cubic Li-Rh-Al compound LiRhAl2 (space group #225) (+2% biaxial strain in (001), no Poisson relaxation) was studied in PET-OMat-S (machine-learned potential), where its strain energy Es equals 8.076 meV atom⁻¹ and its direction-averaged in-plane stress σip (positive for tension) equals 4.532 GPa.
orthorhombic gallium scandium aluminum oxide GaScAl2O6 (space group #51) (Pmma-ordered, unlike-pair fraction 33%) was studied in AM05 (remark: doubtful: it includes the strain energy of another functional's geometry), where its ΔE vs. Imm2 order equals -3.683 meV atom⁻¹.
Within DFT (LDA), trigonal magnesium zinc selenide MgZnSe2 (space group #156) (P3m1-ordered, unlike-pair fraction 50%) is found to have a calculated band-gap energy of 1.58 eV.
rhombohedral silver titanium tungsten sulfide Ag2TiWS6 (space group #146) was studied in MACE-MPA-0 (machine-learned potential) (remark: without LO-TO splitting), where its highest optical phonon frequency at Γ equals 414 cm⁻¹.
rhombohedral NiPSe3 (space group #146) (biaxial ε∥ = -0.75%, (0001) plane) was studied in r2SCAN+rVV10, where its electron effective mass m* equals 1.25 m0.
Within MACE-MPA-0 (machine-learned potential), cubic manganese indium carbide Mn3InC (space group #221) is found to have an aggregate compressional wave velocity VP of 5.714 km/s, a transverse wave speed cT in a polycrystalline solid of 3.262 km/s and a θD^el of 462.8 K.
Ir2Si (space group P63/mmc) (at 10 GPa) was studied in DFT-r2SCAN, where its average volume per atom equals 13.2 Å^3/atom.
Within MACE-MPA-0 (machine-learned potential), monoclinic hafnium zirconium oxide HfZrO4 (space group #14) is found to have an E − E(R-3m) of -41.19 meV atom⁻¹.
orthorhombic TiGeO4 (space group #31) was studied in DFT-PBE, where its static dielectric constant ε0 equals 118.6.
cubic Mg-Al compound MgAl2 (space group #227) was studied in DFT-PBE, where its lowest ω_opt(Γ) (< 0 if imaginary) equals 111.9 cm⁻¹.
monoclinic indium aluminum phosphide InAl3P4 (space group #6) was studied in PET-MAD-S 1.6 (machine-learned potential), where its average volume per atom equals 21.8 Å^3/atom.
Within DFT-PBEsol, Co2GeS2Se (space group P21) (+1.2% biaxial strain in the (010) plane) is found to have a strain energy Es of 4.358 meV atom⁻¹ and a direction-averaged in-plane stress σip (positive for tension) of 4.253 GPa.
Within DFT-PBE, orthorhombic Ga5AlP3As3 (space group #25) is found to have a harmonic average of the effective mass of holes over crystal directions of 0.175 m0.
cubic BeBi3PS4 (space group #215) was studied in revTPSS, where its average volume per atom equals 24.4 Å^3/atom.
trigonal indium aluminum nitride InAlN2 (space group #156) was studied in DFT-PBEsol, where its volumetric mass density equals 5.458 g/cm^3, its avg. NN distance rNN equals 1.954 angstrom, its length of lattice vector a equals 3.307 angstrom, its unit-cell parameter c equals 5.454 angstrom and its average N-site bond length (4 nearest neighbors) equals 2.036 angstrom.
Within PW91, monoclinic GeSi2 (space group #12) (biaxial ε∥ = -1.5%, (001) plane) is found to have an average volume per atom of 21.3 Å^3/atom.
Within DFT-PBEsol, MnFe2PtPd8 (space group Pmm2) is found to have a volumetric mass density of 11.87 g/cm^3, an avg. NN distance rNN of 2.693 angstrom, a length of lattice vector a of 3.838 angstrom, a b-axis length of 3.841 angstrom, a unit-cell parameter c of 11.51 angstrom and an average Pd-site bond length (12 nearest neighbors) of 2.714 angstrom.
orthorhombic barium yttrium tantalum fluoride Ba2YTaF12 (space group #21) was studied in DFT-PBEsol (remark: doubtful), where its electron effective mass m* equals 6.67 m0.
Within DFT (LDA), monoclinic indium chromium bromide InCrBr3 (space group #14) (-1.5% biaxial strain in (001), no Poisson relaxation) is found to have a maximum site-projected spin moment of 4.050 μB.
Within DFT-r2SCAN, monoclinic GeSiO4 (space group #4) is found to have a length of lattice vector a of 4.951 angstrom, a b-axis length of 8.371 angstrom, a unit-cell parameter c of 5.094 angstrom, a volumetric mass density of 2.961 g/cm^3, an avg. NN distance rNN of 1.632 angstrom and a cell angle beta (conventional cell) of 119.0 degrees.
Within DFT-r2SCAN, orthorhombic In3GaSbAs3 (space group #25) (biaxial ε∥ = +2%, (001) plane) is found to have a strain energy Es of 5.443 meV atom⁻¹ and a direction-averaged in-plane stress σip (positive for tension) of 1.478 GPa.
orthorhombic NaTiSSe (space group #25) (biaxial ε∥ = +2%, (001) plane) was studied in DFT (LDA), where its average volume per atom equals 25.1 Å^3/atom.
rhombohedral silver tantalum sulfide AgTaS3 (space group #161) was studied in DFT-PBEsol, where its harmonic average of the effective mass of holes over crystal directions equals 1.029 m0.
tetragonal Fe-Co-Pd compound Fe3Co2Pd7 (space group #115) was studied in MACE-MPA-0 (machine-learned potential) (remark: without LO-TO splitting), where its highest optical phonon frequency at Γ equals 212 cm⁻¹.